TiTlCsF$_{6}$ [P3m1, #156] was studied in MS2 (remark: doubtful: it includes the strain energy of another functional's geometry), where its E$_{form}$ equals -2.93 eV/atom.
In$_{2}$Ba$_{3}$Sb$_{4}$ [C2/m, #12] was studied in DFT (PBE), where its E$_{form}$ equals -0.73 eV/atom.
ZrMoN2 [P-6m2] was studied in DFT (PBE), where its E$_{form}$ equals -0.86 eV/atom.
Within DFT (r2SCAN), Zn$_{2}$CdMg$_{3}$S$_{6}$ [C2, #5] (remark: doubtful: it includes the strain energy of another functional's geometry) is found to have an E$_{form}$ of -1.27 eV/atom.
Within PET-OMAD-S (machine-learned potential), AuYGe [P6$_{3}$mc, #186] is found to have an E$_{form}$ of -0.91 eV/atom.
MgZnCl4 [C2/m] was studied in PBE+D3(BJ), where its E$_{form}$ equals -1.59 eV/atom.
TiGeSi [F222, #22] was studied in DFT (PBEsol) (remark: doubtful: it includes the strain energy of another functional's geometry), where its E$_{form}$ equals -0.57 eV/atom.
GaTiCl$_{6}$ [R3, #146] was studied in MACE-MPA-0 (machine-learned potential) (remark: doubtful: it includes the strain energy of another functional's geometry), where its E$_{form}$ equals -1.46 eV/atom.